Computed values

| crystal | symmetry | system | functional | remark | axial hyperfine parameter b of ⁹¹Zr (defined by A∥ = a + 2b) [MHz] |
|---|---|---|---|---|---|
| ordered Hf0.5Zr0.5O2 | Pc, monoclinic | Rh on the Hf site (RhHf), polar orthorhombic phase, Hf and Zr in alternate (001) planes, charge +1, spin 1, about C1 symmetry, nucleus: Zr with 7 O at 2.06 to 2.28 Å, 3.64 Å from the atom with the most spin | r2SCAN on HSE06 geometries | hardly checked against measurements for such a metal; the isotropic part lacks core polarization; in a test radical the isotropic part was over 25% off the all-electron value | -1.09 |
| monoclinic ZrO2 | P2_1/c, monoclinic | Nb–vacancy complex (NbZr–VO), charge -1, spin 1, on the O site with 4 Zr at a mean 2.21 Å, about C1 symmetry, nucleus: Zr with 7 O at 2.05 to 2.29 Å, 3.43 Å from the atom with the most spin | PBEsol on HSE06 geometries | hardly checked against measurements for such a metal; the isotropic part lacks core polarization | 0.26 |
| monoclinic HfO2 | P2_1/c, monoclinic | Ta–Zr complex (TaHf–ZrHf), charge 0, spin 1/2, about C1 symmetry, nucleus: Zr with 7 O at 2.04 to 2.28 Å, part of the defect, 3.4 Å from the atom with the most spin | HSE06 hybrid DFT | hardly checked against measurements for such a metal; the isotropic part lacks core polarization | 0.49 |
| zircon (ZrSiO4) | - | P–H complex (P_Si–H_i), charge -1, spin 1/2, about C1 symmetry, nucleus: Zr with 8 O at 2.20 to 2.36 Å, with the most spin | r2SCAN on HSE06 geometries | hardly checked against measurements for such a metal; this charge is never the stable one; the orbital term is left out, and may be large; the isotropic part lacks core polarization; in a test radical the isotropic part was over 25% off the all-electron value | 21.5 |